Simulation summary

- 4H-SiC, magnesium–oxygen defect pair (Mg_Si–O_C), 4H polytype, charge -1, spin 1/2, on the hexagonal site of C and the quasi-cubic site of Si, about Cs symmetry, nucleus: Si with 3 C at 1.84 Å, with the most spin: HSE06 (remark: the isotropic part lacks core polarization) A_iso(²⁹Si) -105 MHz, A_dip(²⁹Si) (A∥ = A_iso + 2A_dip) -52.2 MHz
- Si-I, chlorine substitutional, charge 0, spin 1/2, about C1 symmetry, nucleus: Si with 4 Si at 2.35 to 2.36 Å, 6.82 Å from the atom with the most spin: PBEsol on HSE06 geometries (remark: may be spin-contaminated; rough, as it's sensitive to the k-mesh; the isotropic part lacks core polarization) A_iso(²⁹Si) -10.1 MHz, A_dip(²⁹Si) (A∥ = A_iso + 2A_dip) -0.69 MHz
- zinc-blende Si0.5Ge0.5, manganese dopant on a silicon site, an ordered alloy, charge +1, spin 1, about Td symmetry, nucleus: Si with 4 Ge at 2.40 Å, 7.86 Å from the atom with the most spin, mean of 12 alike: HSE06 (remark: may be spin-contaminated; the isotropic part lacks core polarization) A_iso(²⁹Si) 0.83 MHz, A_dip(²⁹Si) (A∥ = A_iso + 2A_dip) 0.92 MHz
- β-Si3N4, silver dopant on a silicon site, charge -1, spin 1, about Cs symmetry, nucleus: Si with 4 N at 1.69 to 1.74 Å, 3.19 Å from the atom with the most spin, mean of 2 alike: PBEsol on HSE06 geometries (remark: the isotropic part lacks core polarization) A_iso(²⁹Si) 4.74 MHz, A_dip(²⁹Si) (A∥ = A_iso + 2A_dip) -0.69 MHz